DFT results

Compound; Space group; System; Theory; Median photon energy of the optical transitions [eV]
Ca3In2O6; I4/mmm; at 6 GPa; r2SCAN-L; 7.520